HfSiO4 (space group I41/amd), Bi on Hf's site, net spin 0 μB at charge +1 and 1 μB at charge 0 / DFT (r2SCAN) (remark: this method missed its lab check) / (+/0) thermodynamic transition level above the valence band edge 1.12 eV / (+/0) thermodynamic transition level below the conduction band edge 4.88 eV
a bilayer of α-In2Se3-type Al2Te3 (fourfold side down) on α-In2Se3-type Al2Te3 (fourfold side up) in AcBbA BcCaB stacking, sites lettered from the bottom, anions in capitals / rev-vdW-DF2 with spin-orbit coupling (remark: not checked against measurements) / atom-averaged electrostatic potential of the upper layer minus that of the lower layer -22.7 mV
niobium (space group Im$\bar{3}$m, no. 229), isolated [100] wire in vacuum, 2.05 nm in diameter,, periodic cell of 60 atoms, current parallel to the wire, at 300 K / RPBE on rescaled r2SCAN geometries (remark: not checked against measurements; the k-mesh may miscount a channel) / ballistic quantum conductance at ΔE$_F$ = -0.2 eV 60.5 G₀ / ballistic quantum conductance at ΔE$_F$ = -0.1 eV 55.6 G₀ / ballistic quantum conductance at ΔE$_F$ = +0.1 eV 47.7 G₀ / ballistic quantum conductance at ΔE$_F$ = +0.2 eV 50.9 G₀
InAlP$_2$ in the P-4m2 structure with 3.12% substitution of Al by Cd (3.4×10²⁰ cm⁻³), ordered alloy supercell, periodic charge-neutral doping, pristine r2SCAN lattice constants, SOC not included / DFT (r2SCAN) (remark: the same calculation in HSE06 missed its lab check) / rigid-band m*$_{opt}$ of the dopant-free host at matched hole concentration 0.589 m_e / unscreened ħω_p (undoped host, rigid bands, same hole concentration) 0.893 eV
reaction NiCp2* → Ni(cyclo[CCHCHCHCH])(Cp)* + H* on Ni/Si-terminated NiSi(111) precovered with 3.9 I per nm², 1.54 nm² surface supercell / r2SCAN+rVV10//rev-vdW-DF2 (remark: the same calculation in rev-vdW-DF2 missed its lab check on clean surfaces' barriers) / E$_a$ from the adsorbed reactant 0.79 eV / E$_{TS}$(covered) − E$_{TS}$(clean), both relative to the gas phase 0.45 eV
amorphous SiOₓ with x = 1.5 (modelled as Si44O66), reaction Si-O + NH3 → Si-NH2 + H-O of one molecule with one Si-O bond, at one 1.62 Å bond picked as typical, with the attacked Si bonded to 3 O and 1 Si, and the leaving O to 2 Si at an angle of 150° to the bond, at the transition state / r2SCAN+rVV10 (remark: the glass is a bond-switching model) / Bader atomic charge Q of the attacked silicon centre 2.50 e / leaving O Bader charge -1.50 e / q$_{Bader}$(N of the molecule) -1.56 e / Bader charge on the transferred H atom 0.62 e
diamond cubic Si (space group Fd-3m), Te on Si's site next to interstitial H, in its lowest form at each charge / hybrid DFT (HSE06) / relaxation volume for q = +1, E$_F$ at the VBM 15.7 Å3 / relaxation volume of the defect with charge +1, electron chemical potential at the CBM 12.9 Å3 / biaxial strain coefficient of the formation energy ((001) plane, tensile strain positive) in charge state +1, Fermi energy at the valence-band maximum -121 meV/% / strain derivative of the defect formation energy for uniaxial stress along [110] (tensile strain positive), charge state +1, E$_F$ at the VBM, minimum over defect orientations -68 meV/% / max. dE_f/dε over orientations (uniaxial stress ∥ [110], tensile ε > 0, q = +1, E$_F$ = E$_{VBM}$) -45 meV/%
clean p(2×2)-reconstructed Ge(100) surface with asymmetric (buckled) dimers after uptake of 0.8 S atoms/nm², removal of one surface atom as Ge(g), surface unit cell of 1.28 nm² / rev-vdW-DF2//r2SCAN+rVV10 (remark: not checked against measurements; an upper bound) / ΔE$_{removal}$ at the most favorable site found, with any ligands drawn from the surface 3.55 eV
hexafluoroacetylacetone (enol) adsorbed on bare hexagonal La2O3(0001), non-dissociative adsorption, θ = 0.83 nm⁻² / RPBE-D3//r2SCAN+rVV10 (remark: not checked against measurements) / adsorption energy E$_{ads}$ (negative = exothermic) -1.31 eV
corundum (alumina), Si–Y complex (SiAl–YAl), charge -1, atom: O with 2 Al at 1.73 to 1.74 Å and 1 Y at 2.15 Å, 2.1 Å from the defect / HSE06 ΔSCF on r2SCAN geometries (remark: such values missed their lab check) / O 1s core-level binding energy shift from the defect-free crystal -2.20 eV
amorphous indium gallium oxide with an atomic In:Ga ratio of 1:2, O atom (bonded to 2 In and 2 Ga; 3.54 Å from the defect) at interstitial H (charge -1; as a hydroxyl; nearest metals Ga at 2.3 Å, Ga at 2.5 Å, In at 2.5 Å, Ga at 2.9 Å and In at 3.0 Å) / DFT (r2SCAN) (remark: such values missed their lab check; a learned potential made the glass; metals trap two of the electrons, and in HSE06 such forms are almost never as stable as charge +1; includes a lasting rearrangement of the glass) / ¹⁷O C_Q -2.05 MHz / EFG asymmetry parameter η 0.58
β-Si3N4 (space group P63/m), Ag on Si's site, charge +1, spin 2, about Cs symmetry, nucleus: Si with 4 N at 1.69 to 1.74 Å, 3.6 Å from the atom with the most spin, mean of 2 alike / hybrid DFT (HSE06) (remark: the ground state is unsure; the isotropic part lacks core polarization) / eigenvalue of A(²⁹Si) closest to zero 5.25 MHz / ²⁹Si A-tensor principal component of second-largest magnitude 5.65 MHz / largest-magnitude principal value of the ²⁹Si hyperfine tensor 6.18 MHz
ZrB2 (space group P6/mmm), Nb migration by the vacancy mechanism, on Zr's site, paired with a vacancy of Zr / optB86b-vdW on r2SCAN geometries (remark: the same calculation in r2SCAN missed its lab check; may not be converged with the cell's size) / diffusion activation energy at constant vacancy concentration 6.31 eV
reaction [TaO(OH)$_3$(H$_2$O)$_2$] + C$_7$H$_6$O$_3$ ⇌ [Ta(C$_7$H$_4$O$_3$)(OH)$_3$(H$_2$O)] + 2 H$_2$O in aqueous solution, ligand, in any protonation state: salicylate / ωB97M-V/SMD//B3LYP-D4 with 12 explicit outer waters (remark: not checked against measurements, and ωB97M-V/SMD's mean absolute error on binding constants is 2.5 log units) / common logarithm of the reaction equilibrium constant at 25 °C 7.1 / standard free energy of reaction (ΔG°_r, 25 °C) -40.4 kJ/mol
RhSi (space group Pnma), Mo migration by the interstitial mechanism, axes b < a < c / DFT (r2SCAN) (remark: not checked against measurements) / activation energy for migration in the [010] direction 0.88 eV / migration barrier in all three dimensions 1.38 eV / highest saddle-point energy along the Mo diffusion path relative to bulk Mo 5.13 eV / true interstitial energy above the ground-state configuration on a host lattice site 0.49 eV / diffusion barrier between interstitial sites, excluding paths that rest on a host atom's site 1.13 eV
amorphous indium gallium oxide with an atomic In:Ga ratio of 1:1, O atom (neighbours Ga at 1.86 Å (which has 4 O), Ga at 1.93 Å (4 O), In at 2.15 Å (5 O); 2.95 Å from the defect) at an O vacancy with one H 3.2 Å away (charge 0; as H on metal; the missing O was bonded to 1 In and 2 Ga; the metals nearest to the vacant site are In at 1.6 Å, Ga at 2.0 Å, Ga at 2.7 Å, Ga at 3.5 Å and In at 3.7 Å) / DFT (r2SCAN) (remark: a learned potential made the glass; this form is never the stable one in HSE06) / s-projected atomic spin population (PAW sphere) 0.005 electrons / atomic p spin population (PAW sphere) 0.056 electrons
gaseous AlCl2Br, name: bromodichloroaluminium / G0W0@ωB97X-D3(BJ)//ωB97X-D3(BJ) (remark: not checked against measurements) / binding energy of occupied level 2, counted from the highest, with levels of like energy grouped 11.7 eV / binding energy of occupied level 3, counted from the highest, with levels of like energy grouped 12.5 eV / binding energy of occupied level 4, counted from the highest, with levels of like energy grouped 13.1 eV / binding energy of occupied level 5, counted from the highest, with levels of like energy grouped 13.6 eV / binding energy of occupied level 6, counted from the highest, with levels of like energy grouped 14.1 eV / binding energy of occupied level 7, counted from the highest, with levels of like energy grouped 15.8 eV
amorphous AlN with one added Co atom, charge +1, Fermi level at the gap centre, ⟨lowest-energy site⟩ averaged over the simulation cells / DFT (r2SCAN) (remark: not checked against measurements; a learned potential made the glass) / solution energy with respect to elemental bulk Co 1.52 eV / solution energy referenced to the isolated Co atom -3.11 eV
c-indium oxide, Mg–N complex (MgIn–NO), charge +2, spin 1, on the In site with 6 O at a mean 2.19 Å, about C1 symmetry, nucleus: N with 1 O at 1.26 Å, 1 Mg at 2.33 Å and 2 In at 2.51 to 2.55 Å, part of the defect and with the most spin / hybrid DFT (HSE06) / ¹⁴N Fermi contact hyperfine constant 19.4 MHz / dipolar hyperfine coupling T of ¹⁴N (A∥ = A$_{iso}$ + 2T) -17.5 MHz / C$_Q$(¹⁴N) 1.88 MHz / EFG asymmetry parameter η 0.24 / Voronoi spin population of the atom 1.243 electrons / s-projected spin magnetization within the atom's PAW sphere 0.029 electrons
Ir(111)-(2×2) with 0.25 ML of O in fcc sites, Cl atom (bonded to W, and to Ir of the surface; Cl-W 2.82 Å, Cl-surface Ir 2.34 Å) of intact adsorbed WOCl4, surface coverage 0.98 nm⁻² / r2SCAN ΔSCF on r2SCAN+rVV10 geometries (remark: not checked against measurements; partly dissociated, with a bond stretched by over 18%; at best metastable, as a reacted form is lower; a bond of the surface opens) / ΔBE(Cl 2p3/2) vs. Cl bonded to W in WOCl$_4$(g) (adsorbate-free surface work function Φ added) -2.90 eV / Cl 2p3/2 BE shift, initial-state part (adsorbate-free surface WF added, reference: Cl bonded to W in gas-phase WOCl$_4$) -0.47 eV / Cl 2p3/2 BE shift due to final-state effects, referenced to Cl bound to W in WOCl$_4$ vapor (WF of the adsorbate-free surface added to the BE) -2.43 eV
tetragonal BaTiO3 (space group P4mm), Ir on Ti's site / DD-RSH-CAM (remark: the perfect host is probably unstable at 0 K) / nearest-neighbor Ir-O distance (charge state 0) 1.99 Å / off-center displacement of Ir (charge state 0) 0.15 Å / nearest-neighbor Ir-O distance (charge state -1) 2.07 Å / off-center displacement of Ir (charge state -1) 0.15 Å
polar orthorhombic hafnium oxide (space group Pca2$_1$, no. 29), Sr–Sr complex (SrHf–SrHf), charge -1, spin 1/2, about C1 symmetry, nucleus: Hf with 7 O at 2.01 to 2.29 Å, 2.09 Å from the atom with the most spin / DD-PBE0 on HSE06 geometries (remark: the electron may be partly the host's own) / Voronoi spin population of the atom -0.010 electrons
an O vacancy with added H near the interface of amorphous La2O3 on amorphous SiO2, 0.5 Å into the amorphous La2O3 from interface 1 / DFT (r2SCAN) (remark: one site in one model; shallow levels aren't counted; the passivant doesn't stay bonded at the defect; a nearby site is lower; a lower state of another sort isn't counted; includes a wider rearrangement of the stack) / stable charge state at the a-La$_2$O$_3$ VBM 3 e / q at E$_F$ = E$_{CBM}$ of amorphous La$_2$O$_3$ -1 e
gallium arsenide, O–vacancy complex (OAs–VAs), N↑ − N↓ equivalent to 0 μB at q = +2 and 1 μB at q = +1, higher-lying local minimum at q = +2 / DFT (r2SCAN) (remark: one charge is never the lowest (negative U); one vibration describes it poorly; such values missed their lab check) / Huang–Rhys factor on the q = +2 potential energy surface, starting from the q = +1 structure 43 / effective phonon energy ħΩ in charge state +2, along the +2/+1 configuration coordinate 10 meV / Huang–Rhys factor on the q = +1 potential energy surface, starting from the q = +2 structure 44 / effective phonon energy ħΩ in charge state +1, along the +2/+1 configuration coordinate 9 meV / emission FWHM at 0 K for electron capture in charge state +2 0.12 eV
a shorted capacitor of tetragonal (P4mm) PbTiO3 (001) between Cu(001) electrodes, 17 cation planes thick, ending in TiO2, fcc Cu strained to fit the film, abrupt single-domain model / r2SCAN+rVV10 (remark: not checked against measurements; the electrode is strained by up to 8.7%; carriers spilled into the film in r2SCAN+rVV10, so barriers and fields reflect a pinned band edge, not the interface) / out-of-plane electric field in the film (negative when opposite to the polarization) -3.2 MV/cm
interstitial O in amorphous Ga-Zn oxide (Ga:Zn = 5:1), mean over sites / DD-PBE0 (remark: a learned potential made the glass; not checked against measurements; a lower hop is often missed) / lowest single-hop barrier (charge -2, the spare oxide ion moves on) 1.09 eV
Pt(111), with a quarter layer of O in fcc hollows (2×2), etch step *Pt + *OH + HCl(g) → *Pt-Cl + H2O(g) (HCl turning OH into H2O; once the site has reacted with 1 HCl), surface unit cell of 1.07 nm² / r2SCAN+rVV10 (remark: not checked against measurements; no saddle was found; the barrier from the intact adsorbed state is unknown) / activation barrier from the start of the path 0.00 eV
hydroxylated monoclinic ZrO2(-111), with 4.5 bridging OH per nm², C atom (in C7H10NZr; bonded to H, 2 C and Zr; one of 5 alike) of the adsorbed product of the step O-Zr(C5H5)(NMe2)2* → O-Zr(C5H5)(NMeCH2)* + HNMe2 (earlier: ZrCp(NMe2)3 binds at O-H and loses NMe2 as HNMe2), coverage 0.75 per nm² / r2SCAN ΔSCF on r2SCAN+rVV10 geometries (remark: not checked against measurements; the product may have lower forms) / C 1s ΔBE relative to C bonded to H, 2 C and Zr in gaseous CpZr(NMe2)3 -0.56 eV / initial-state part of the C 1s shift (relative to C bonded to H, 2 C and Zr in gaseous ZrCp(NMe2)3) 0.27 eV / final-state (screening) part of the C 1s shift (relative to C bonded to H, 2 C and Zr in gaseous ZrCp(NMe2)3) -0.83 eV
sinoite (disilicon dinitride oxide), B–P complex (BSi–PSi), charge 0, C1 symmetry, local vibrational mode: the highest of 2, mainly a stretch of O-P / HSE06 at r2SCAN's lattice (remark: its lab check passed, but had no case like this; may lie within the host's longitudinal optical band) / mode frequency (harmonic) 1261 cm-1
gas-phase proton-transfer reaction Sn(CH$_3$)$_3$(OH) + H$_2$O → Sn(CH$_3$)$_2$(OH)$_2$ + CH$_4$ / ωB97X-D3(BJ) / entropy change of the reaction at 298 K and 1 bar -15.1 J/(mol K) / ZPE correction to ΔH$_{rxn}$ 2.5 kJ/mol
solid Gd(C2H12B2N)3(thf) (C2H12B2N has SMILES [BH3-][N+]([BH3-])(C)C), molecular crystal, space group Pca21, 8 formula units per primitive cell, an ordered model of a disordered crystal / rev-vdW-DF2 (remark: this method missed its lab check on differences between like compounds; this functional's sublimation energies depend on the pseudopotentials) / static-lattice sublimation energy 142.0 kJ/mol / ΔH$_{subl}$ at 298 K (est., static energy less 2RT) 137.0 kJ/mol / energy required to separate the crystal into isolated molecules frozen at their crystal geometry 147.8 kJ/mol / single-molecule energy change on optimisation in vacuo from the solid-state geometry -5.8 kJ/mol
amorphous gallium zinc oxide with an atomic Ga:Zn ratio of 1:2, Zn atom (neighbours O at 1.90, 1.95 and 2.01 Å; H at 1.66 Å; nearest metal Zn at 2.81 Å; 1.66 Å from the defect) at an O vacancy holding one H (charge -1; as H on metal; the missing O was bonded to 4 Zn; nearest metals Zn at 1.7 Å, Zn at 2.0 Å, Zn at 2.3 Å, Zn at 2.7 Å and Zn at 3.3 Å) / HSE06 ΔSCF on r2SCAN geometries (remark: not checked against measurements; a learned potential made the glass; it may ionize in a larger cell; metals trap two of the electrons, and in HSE06 such forms are almost never as stable as charge +1; includes a lasting rearrangement of the glass; without the cell's charged background, about 0.2 eV higher per unit of positive charge) / Zn 2p XPS binding energy shift vs. the mean over Zn atoms in the defect-free film 0.27 eV